DFT results

We ran rev-vdW-DF2 on Ir in place of one Mo atom 4.6 Å below the Mo(100) surface and found that its height of Ir relative to the top atomic plane of the clean surface is -4.62 angstrom, its off-site displacement of Ir is 0.03 angstrom, its nearest-neighbor Ir–Mo distance is 2.76 angstrom, its Bader effective charge of Ir is -1.21 e and its largest shift in a host atom's position is 0.06 angstrom.